Simulation summary

Calculations on foordite tin niobate (uniaxial [100] strain of -1.2%) with r2SCAN meta-GGA yield a lowest zone-center optical phonon frequency (negative if imaginary) of 53.33 cm-1, an average ε∞ of 6.239 and a directionally averaged long-wavelength refractive index of 2.498.
With MACE-MPA-0 (machine-learned potential), we obtain for Ti2MoSn [Ama2] a bulk modulus B of 147 GPa.